| Formula | Case | Theory | Mean Ru–F bond distance [angstrom] | Mean Ru–O(water) bond distance [angstrom] | H-bond count with outer waters (solute as donor) | Number of H-bonds accepted from outer-shell waters |
|---|---|---|---|---|---|---|
| aqueous [RuF3(H2O)3]⁺ | octahedral, triplet | B3LYP-D4/C-PCM with 12 explicit outer waters | 1.920 | 2.009 | 6 | 2 |